With MACE-MPA-0 (machine-learned potential), we obtain for rhombohedral ordered Mg₀.₄Zn₀.₆O [No. 160] a second-order elastic constant C44 of 38.03 GPa, a polycrystalline Poisson's ratio ν (Hill average) of 0.342, an aggregate compressional wave velocity VP of 6.494 km s⁻¹, a transverse elastic wave velocity in the polycrystal of 3.181 km s⁻¹ and a Debye temperature (elastic) of 460.4 K.
With PET-OMat-S (machine-learned potential), we obtain for tetragonal Ag₅SnSb [No. 123] (remark: doubtful: it relaxed to a cell whose proportions differ from the given one's by over 8%) a second-order elastic constant C44 of 25.98 GPa, a polycrystalline Poisson's ratio ν (Hill average) of 0.404, an aggregate compressional wave velocity VP of 3.160 km s⁻¹, a transverse elastic wave velocity in the polycrystal of 1.270 km s⁻¹ and a Debye temperature (elastic) of 154.2 K.
With PET-OMat-S+D3(BJ) (machine-learned potential), we obtain for CaAgSI [R-3m] a second-order elastic constant C44 of 12.39 GPa and a polycrystalline Poisson's ratio ν (Hill average) of 0.295.
With PET-OMAD-S (machine-learned potential), we obtain for tetragonal CuGa₃P₂Se₂ [No. 115] a second-order elastic constant C44 of 48.10 GPa, a polycrystalline Poisson's ratio ν (Hill average) of 0.289, an aggregate compressional wave velocity VP of 4.963 km s⁻¹, a transverse elastic wave velocity in the polycrystal of 2.703 km s⁻¹ and a Debye temperature (elastic) of 326.6 K.